Formula & Method & Remark & Result \\
\hline
Fm-3m HoAs(100) on Cmcm ScGe(001) & r2SCAN+rVV10 & - & interface separation energy 1.17 J/m2; shortest interatomic distance across the interface 2.60 Å; work function of HoAs minus that of ScGe 0.277 eV \\
SiC (100) [F$\bar{4}$3m]/ZnGa$_2$O$_4$ (100), lattice match 2 & r2SCAN+rVV10 & - & interface separation energy 6.38 J/m2; shortest interatomic distance across the interface 1.70 Å; dipole potential step across the interface 1.30 eV \\
Pna21 ZnGeN2(010) on Pnma Sr2Si(001) & r2SCAN+rVV10 & - & interface separation energy 1.93 J/m2; shortest interatomic distance across the interface 1.77 Å; dipole potential step across the interface 2.28 eV \\
Si$_2$CN$_4$ (100)/ZrGeO$_4$ (001) & r2SCAN+rVV10 & - & interface separation energy 1.79 J/m2; shortest interatomic distance across the interface 1.61 Å; dipole potential step across the interface 0.994 eV \\
NbRu (111)/Ru (10$\bar{1}$0) & r2SCAN+rVV10 & - & interface separation energy 5.21 J/m2; shortest interatomic distance across the interface 2.47 Å; work function of NbRu minus that of Ru -0.431 eV \\
Pt (100)/Ru$_2$B$_3$ (10$\bar{1}$2) & r2SCAN+rVV10 & - & interface separation energy 5.08 J/m2; shortest interatomic distance across the interface 2.03 Å; work function of Pt minus that of Ru$_2$B$_3$ 0.560 eV \\
Cu$_2$CdSiS$_4$ (110)/ZnO (10$\bar{1}$0) & r2SCAN+rVV10 & - & interface separation energy 0.657 J/m2; shortest interatomic distance across the interface 1.85 Å; dipole potential step across the interface -0.194 eV \\
Rb$_2$Se$_3$ (010)/Bi$_2$TeO$_6$ (010) & r2SCAN+rVV10 & - & interface separation energy 0.735 J/m2; shortest interatomic distance across the interface 2.68 Å; dipole potential step across the interface -2.51 eV \\
GaP (110)/SrTiO$_3$ (100), lattice match 4 & r2SCAN+rVV10 & - & interface separation energy 0.663 J/m2; shortest interatomic distance across the interface 1.86 Å; dipole potential step across the interface 1.22 eV \\
Pbca HfO2(010) on R-3m Bi2Te2S(0001) & r2SCAN+rVV10 & - & interface separation energy 0.375 J/m2; shortest interatomic distance across the interface 2.93 Å; dipole potential step across the interface 0.608 eV \\
In (101)/BeAl$_2$O$_4$ (101), lattice match 2 & r2SCAN+rVV10 & this method failed a lab check: work of separation & interface separation energy 0.718 J/m2 \\
CuAlSe$_2$ (103)/K$_3$P (10$\bar{1}$0) & r2SCAN+rVV10 & - & interface separation energy 0.642 J/m2; shortest interatomic distance across the interface 3.16 Å; dipole potential step across the interface 2.90 eV \\
Y$_2$Ge$_2$O$_7$ (100)/La$_2$O$_2$Se (0001) & r2SCAN+rVV10 & - & interface separation energy 1.58 J/m2; shortest interatomic distance across the interface 2.14 Å; dipole potential step across the interface 1.59 eV \\
MgPd (100)/Sr$_4$As$_2$O (001) & r2SCAN+rVV10 & this method failed a lab check: work of separation & interface separation energy 1.52 J/m2 \\
AlGaN$_2$ (100) [wurtzite (11-20)]/NdNbO$_4$ (010) & r2SCAN+rVV10 & - & interface separation energy 2.47 J/m2; shortest interatomic distance across the interface 1.80 Å; dipole potential step across the interface 0.201 eV \\
Ta$_2$Se (001)/Bi$_2$SiO$_5$ (100) & r2SCAN+rVV10 & this method failed a lab check: work of separation & interface separation energy 0.366 J/m2 \\
PrH$_2$ (111)/FePt (001) & r2SCAN+rVV10 & - & interface separation energy 2.12 J/m2; shortest interatomic distance across the interface 1.77 Å; work function of PrH$_2$ minus that of FePt -1.66 eV \\
Pt (111)/CdAs$_2$O$_6$ (10$\bar{1}$0), lattice match 2 & r2SCAN+rVV10 & this method failed a lab check: work of separation & interface separation energy 1.59 J/m2 \\
BaGeF$_6$ (01$\bar{1}$2)/Li$_2$CN$_2$ (101) & r2SCAN+rVV10 & - & interface separation energy 0.492 J/m2; shortest interatomic distance across the interface 1.91 Å; dipole potential step across the interface 0.211 eV \\
Ge (110)/La$_2$Si$_2$O$_7$ (011) & r2SCAN+rVV10 & - & interface separation energy 0.669 J/m2; shortest interatomic distance across the interface 1.90 Å; dipole potential step across the interface 2.62 eV \\
Na (110)/NiAl (110) & r2SCAN+rVV10 & - & interface separation energy 1.35 J/m2; shortest interatomic distance across the interface 2.69 Å; work function of Na minus that of NiAl -1.87 eV \\
Ta$_2$GaC (0001)/CuS (0001) & r2SCAN+rVV10 & - & interface separation energy 4.23 J/m2; shortest interatomic distance across the interface 2.44 Å; work function of Ta$_2$GaC minus that of CuS 1.30 eV \\
CaF$_2$ (110)/monoclinic Al$_2$O$_3$ (100) & r2SCAN+rVV10 & - & interface separation energy 0.995 J/m2; shortest interatomic distance across the interface 1.86 Å; dipole potential step across the interface -1.72 eV \\
V$_3$Sn (100)/Zr (10$\bar{1}$0) & r2SCAN+rVV10 & - & interface separation energy 3.93 J/m2; shortest interatomic distance across the interface 2.59 Å; work function of V$_3$Sn minus that of Zr -0.143 eV \\